{"compound": "anatase TiO2", "space_group": "I41/amd", "system": "vacancy of Ti, net spin 1 μB at charge -3 and 0 μB at charge -4", "method": "DD-r2SCAN", "remark": "one charge is never the lowest (negative U); from an extrapolated curve; such barriers missed their lab check, and real ones can be far lower", "Marcus-theory energy barrier to electron capture, initial charge -3 [eV]": 0.21}
{"compound": "Ti-doped Σ5 (001) twist grain boundary in fcc Al", "system": "Γ = 1/0.80 atoms/nm²", "method": "RPBE", "remark": "only its sign in r2SCAN was checked against measurements; may depend on the cell's size", "Rice-Wang change in work of separation per solute atom, solute at its most stable site on either fracture surface (negative if embrittling) [eV]": 0.24}
{"compound": "amorphous 1:4:1 indium-gallium-zinc oxide", "system": "O atom (bonded to 1 In, 2 Ga and 1 Zn at 1.88 to 2.19 Å), melt-quench model no. 7, without defects", "method": "r2SCAN with semicore states", "remark": "such values missed their lab check; a learned potential made the glass", "NQCC C_Q for ¹⁷O [MHz]": -3.00}
{"compound": "Sn atom inserted into amorphous TiO2", "system": "charge state +4, EF at midgap, averaged over the lowest-energy site of each cell", "method": "HSE06 on r2SCAN geometries", "remark": "not checked against measurements; a learned potential made the glass", "solution energy relative to a free tin atom [eV]": -6.62}
{"compound": "amorphous Si3N4 with 4.3 NH2 and 4.3 NH per nm²", "system": "etch step (*N)3Si(NH2) + HF(g) + HF(g) → (*N)3SiF + HF(g) + NH3(g) (HF replacing NH2, with a second HF as the proton's relay), Si site, starting Si-N bonds (Å): 1.73, 1.73, 1.79, 1.79, cell 1.16 nm²", "method": "r2SCAN+rVV10", "remark": "one patch of a glass that a learned potential made; one site of one small amorphous model; the saddle covers only a later part of the step; the surface is metastable, as it has a lower form", "ΔE_ZPE for the barrier measured from the adsorbed state [eV]": 0.01, "zero-point correction to the apparent activation barrier, measured from the separated reactants [eV]": 0.20}
{"compound": "amorphous 4:1:1 indium-gallium-zinc oxide", "system": "In atom (bonded to 4 O; to 5 O without the defect; 2.04 Å from the defect) at an O vacancy with one H 2.5 Å away (charge -1; as H on metal; the missing O was bonded to 4 In; the metals nearest to the vacant site are In at 1.9 Å, In at 2.0 Å, In at 2.0 Å, In at 2.4 Å and In at 3.7 Å)", "method": "LAK on r2SCAN geometries", "remark": "such values missed their lab check, which had only other elements; a learned potential made the glass; the structure isn't a minimum in HSE06; it may ionize in a larger cell; metals trap two of the electrons, and in HSE06 such forms are almost never as stable as charge +1; includes a lasting rearrangement of the glass", "¹¹⁵In nuclear quadrupole coupling constant (C_Q) [MHz]": 180}
{"compound": "solid MnSn(CO)5Cl3", "system": "molecular crystal, space group P21/c, 8 formula units per primitive cell", "method": "r2SCAN-D4//rev-vdW-DF2", "remark": "the same calculation in rev-vdW-DF2 missed its lab check on differences between like compounds", "electronic energy change on sublimation (no vibrational terms) [kJ/mol]": 100.3, "heat of sublimation at 298 K [kJ/mol]": 94.4, "change in D4 dispersion energy on sublimation (static, gas minus crystal) [kJ/mol]": 54.0}
{"compound": "monoclinic HfO2", "space_group": "P21/c", "system": "Nb on Hf's site next to interstitial O, charge -2, spin 1/2, about C1 symmetry, nucleus: O with 3 Hf at 2.14 to 2.21 Å and 1 Nb at 2.32 Å, 2.32 Å from the atom with the most spin", "method": "DD-PBE0 on HSE06 geometries", "¹⁷O hyperfine coupling (Axx + Ayy + Azz)/3 [MHz]": -0.92, "anisotropic part b of the ¹⁷O hyperfine interaction (A∥ = a_iso + 2b) [MHz]": -2.18, "CQ(¹⁷O) [MHz]": -0.78, "site spin magnetisation (Voronoi-cell integration) [electrons]": 0.023}
{"compound": "monoclinic ZrO2", "space_group": "P2_1/c", "system": "complex formed by substitutional magnesium on the zirconium site and a missing oxygen atom, charge -1, spin 1/2, on the O site with 3 Zr at a mean 2.09 Å, about C1 symmetry, nucleus: Mg with 6 O at 2.04 to 2.36 Å, part of the defect, 4.22 Å from the atom with the most spin", "method": "PBEsol on HSE06 geometries", "remark": "the isotropic part lacks core polarization", "isotropic HFCC of magnesium-25 [MHz]": -3.91, "b(²⁵Mg) = (A∥ − a)/2 [MHz]": -0.37}
{"compound": "Al2O3 on 4H-SiC(0001)", "system": "Al atom (bonded to 1 O at 1.79 Å, 1 C at 1.99 Å and 2 Al at 2.57 to 2.59 Å; 1.2 Å from the defect's centre; 1.2 Å into the amorphous Al2O3 from the interface at the C face (000-1) of 4H-SiC) at an O vacancy (charge -1; spin moment 1 μB; 1.8 Å into the amorphous Al2O3 from the interface at the C face (000-1) of 4H-SiC) in a stack", "method": "HSE06 ΔSCF", "remark": "atoms' shifts narrowly missed their lab check; one small model of the interface; the mean of any spin-split line; the frozen core made Al's shifts 12% off in test molecules", "EB(Al 2p, with defect) − EB(Al 2p, same atom without defect) [eV]": -1.90}
{"compound": "magnesium-doped 4H-SiC (P6_3mc) containing 3.0×10²¹ cm⁻³ of substitutional Mg_C (6.25% of that sublattice)", "system": "periodic array of neutral dopants, site beside 4 Si (quasi-cubic), at the undoped r2SCAN lattice, site symmetry 1, no spin-orbit coupling", "method": "HSE06 on r2SCAN geometries", "remark": "not checked against measurements; the structure may be peculiar to so small a cell; another form is close in energy, and other methods may prefer it", "EV(doped) − EV(undoped) with the host cores aligned [eV]": -0.229, "Bloch character retained by the valence band edge [%]": 76, "fraction of the valence band edge state on magnesium [%]": 0.1}
{"compound": "W on Ga's site with added H near the interface of amorphous HfO2 on amorphous InGaZnO4", "system": "6.1 Å into the amorphous InGaZnO4 from interface 1", "method": "HSE06", "remark": "one site in one model; includes a wider rearrangement of the stack; an unsure charge correction; not checked against measurements", "passivation reaction energy referenced to H2 molecules, with the Fermi level at mid-gap of amorphous InGaZnO4 (negative = exothermic) [eV]": -1.98}